First-principles data

amorphous SiO₂ surface bearing 4.1 OH groups per nm², reaction [C2H3O2]* + Hf(MeCp)2Me2 → Me* + [C2H3O2]Hf(MeCp)2Me (Hf(MeCp)2Me2 = dimethylbis(methylcyclopentadienyl)hafnium) at a full inhibitor layer of acetic acid (bound by AcOH + OH* → C2H3O2* + H2O; 3.4 per nm²), less one molecule per cell,, in-plane cell area 1.45 nm² / ωB97M-V//r²SCAN+rVV10 (remark: not checked against measurements; from a constrained structure, not a true saddle; one patch of a glass that a learned potential made; the slab has a lower form) / saddle-point energy relative to the isolated reactants: 0.47 eV / energy barrier with respect to the adsorbed state: 1.36 eV
bare TiN(100), reaction [C4H9S]* + Mo(NMe2)4 → NMe2* + [C4H9S]Mo(NMe2)3 (Mo(NMe2)4 = tetrakis(dimethylamido)molybdenum) at a full inhibitor layer of butanethiol (bound by BuSH → C4H9S* + ½ H2; 5.6 per nm²), 1.78 nm² cell / optB88-vdW//r²SCAN+rVV10 (remark: not checked against measurements; from a constrained structure, not a true saddle; its electronic state is in doubt; the reference layer relaxed to a lower form) / saddle-point energy relative to the isolated reactants: 6.69 eV / energy barrier with respect to the adsorbed state: 7.50 eV
bare Ru(0001) surface, reaction Ru(cymene)(chd) → C16H21Ru* + H* (by C-H scission; Ru(cymene)(chd) = (1,3-cyclohexadiene)(p-cymene)ruthenium) at a full inhibitor layer of acetylacetone (enol) (bound by Hacac → C5H7O2* + ½ H2; 2.5 per nm²), less one molecule per cell,, in-plane cell area 1.57 nm² / optB88-vdW//r²SCAN+rVV10 (remark: not checked against measurements; the top may be a constrained point on the way into the layer) / saddle-point energy relative to the isolated reactants: 0.00 eV / energy barrier with respect to the adsorbed state: 1.19 eV / ΔE‡ shift of the TS level by the inhibitor (inhibited − uninhibited, best site on each): 1.74 eV
amorphous Si3N4 with 4.3 NH2 and 4.3 NH per nm², carrying the product of N-H* + RuCp2 → N-Ru(C5H5)* + CpH, reaction Ru(C5H5)* + H2 → RuH(C5H5)* + H* (with that H on an atom that held the fragment), in-plane cell area 1.16 nm² / rev-vdW-DF2//r²SCAN+rVV10 (remark: not checked against measurements; its edge-sharing tetrahedra may be unusually reactive; one patch of a glass that a learned potential made; the slab has a lower form) / saddle-point energy relative to the isolated reactants: 0.75 eV / ΔE_rxn (separated reactants → adsorbed products): -0.18 eV
amorphous Al₂O₃ surface bearing 7.2 OH groups per nm², reaction pyrrole → NC4H4* + H* (by N-H scission), in-plane cell area 1.11 nm² / HSE06-D3(BJ)//r²SCAN+rVV10 (remark: r2SCAN+rVV10 missed its lab check on barriers; one patch of a glass that a learned potential made; the slab has a lower form) / saddle-point energy relative to the isolated reactants: 0.32 eV
bare Mo(110) surface, reaction Mo(NtBu)2(NMe2)2 → Mo(NtBu)2(NMe2)* + NMe2* (Mo(NtBu)2(NMe2)2 = bis(tert-butylimido)bis(dimethylamido)molybdenum) at a full inhibitor layer of butylphosphonic acid (bound by BuPO3H2 → PC4H10O3* + ½ H2; 5.9 per nm²), in-plane cell area 1.54 nm² / optB88-vdW//r²SCAN+rVV10 (remark: not checked against measurements; a structure isn't fully relaxed; a surface atom is drawn up, over an unknown barrier; an inhibitor lifts off the surface, over an unknown barrier; from a constrained structure, not a true saddle; includes a rearrangement of the surface; its electronic state is in doubt; the inhibitors move aside, over an unknown barrier) / saddle-point energy relative to the isolated reactants: 3.52 eV / energy barrier with respect to the adsorbed state: 4.35 eV / ΔE‡ shift of the TS level by the inhibitor (inhibited − uninhibited, best site on each): 7.54 eV
bare W(110), reaction Mo(MeCp)(CO)2(NO) → O* + C8H7MoNO2* (Mo(MeCp)(CO)2(NO) = dicarbonyl(methylcyclopentadienyl)(nitrosyl)molybdenum) at a full inhibitor layer of acetylacetone (enol) (bound by Hacac → C5H7O2* + ½ H2; 2.7 per nm²), less one molecule per cell,, 1.48 nm² cell / optB88-vdW//r²SCAN+rVV10 (remark: not checked against measurements; from a constrained structure, not a true saddle) / saddle-point energy relative to the isolated reactants: -5.90 eV
amorphous HfO₂ surface bearing 6.7 OH groups per nm², reaction HfCl4 → HfCl3* + Cl* at a full inhibitor layer of butylphosphonic acid (bound by BuPO3H2 + OH* → PC4H10O3* + H2O; 3.3 per nm²), less one molecule per cell,, in-plane cell area 1.19 nm² / optB88-vdW//r²SCAN+rVV10 (remark: not checked against measurements; an unconfirmed saddle; one patch of a glass that a learned potential made) / saddle-point energy relative to the isolated reactants: -1.65 eV / energy barrier with respect to the adsorbed state: 0.18 eV / ΔE‡ shift of the TS level by the inhibitor (inhibited − uninhibited, best site on each): 0.36 eV
bare Cu(111) surface, reaction HfCp(NMe2)3 → Hf(C5H5)(NMe2)2* + NMe2* (HfCp(NMe2)3 = (cyclopentadienyl)tris(dimethylamido)hafnium) at a full inhibitor layer of pyridine (bound by pyridine → C5H4N* + ½ H2; 4.7 per nm²), in-plane cell area 1.48 nm² / r²SCAN+rVV10 (remark: not checked against measurements; a surface atom is drawn up, over an unknown barrier; from a constrained structure, not a true saddle) / saddle-point energy relative to the isolated reactants: 3.18 eV / energy barrier with respect to the adsorbed state: 3.83 eV / ΔE‡ shift of the TS level by the inhibitor (inhibited − uninhibited, best site on each): 3.95 eV
amorphous SiCN:H with a hydrogen content of 39 at.% (simulation cell Si₃₆N₂₂C₂₈H₅₄), reaction Si-CH3 + H2O → Si-OH + CH4 of one molecule with one Si-CH3 bond, single site chosen for a low-energy product: bond length 1.85 Å, Si under attack with 2 N and 2 C neighbors, departing C with 3 H and 1 Si neighbors and angles to the bond of 108°, 110° and 114° / rev-vdW-DF2 on r²SCAN+rVV10 geometries (remark: barely checked against measurements; the glass is a bond-switching model; probably about 0.2 eV too low, to judge by coupled cluster on molecules) / transition-state energy relative to the gas-phase molecule and pristine glass: 2.54 eV / transition-state energy above the molecule's lowest state beside the bond: 2.91 eV
m-ZrO₂(1̄11) hydroxylated with 4.5 bridging OH nm⁻², reaction O-H* + Hf(NMe2)4 → O-Hf(NMe2)3* + HNMe2 (Hf(NMe2)4 = tetrakis(dimethylamido)hafnium) at a full inhibitor layer of acetylacetone (enol) (bound by Hacac + OH* → C5H7O2* + H2O; 3.0 per nm²), in-plane cell area 1.33 nm² / HSE06-D3(BJ)//r²SCAN+rVV10 (remark: not checked against measurements; a higher saddle may lie on the way; an unconfirmed saddle) / saddle-point energy relative to the isolated reactants: 2.15 eV / energy barrier with respect to the adsorbed state: 2.80 eV / ΔE‡ shift of the TS level by the inhibitor (inhibited − uninhibited, best site on each): 4.85 eV